First-principles data

Calculations on Li₄Al₃NbO₈ (R3m) with TASK yield a calculated E_g^dir − E_g (TASK) of 0.00 eV. With TASK, we obtain for CdGeP₂ (Pna2₁) a calculated E_g^dir − E_g (TASK) of 0.10 eV. With TASK, we obtain for ordered MgSe₀.₇₅S₀.₂₅ (R3m) a calculated E_g^dir − E_g (TASK) of 0.61 eV. With TASK, we obtain for CdTi₂O₅ (Cmcm) a calculated E_g^dir − E_g (TASK) of 0.10 eV. With TASK, we obtain for Zr₃N₄ (Fd-3m) a calculated E_g^dir − E_g (TASK) of 0.20 eV. With TASK, we obtain for ZnGaTiN₃ (P2₁) a calculated E_g^dir − E_g (TASK) of 0.09 eV. Calculations on CaGaTiN₃ (Cc) with TASK yield a calculated E_g^dir − E_g (TASK) of 0.13 eV. Calculations on Li₃CdGeP₃ (Cc) with TASK yield a calculated E_g^dir − E_g (TASK) of 0.24 eV.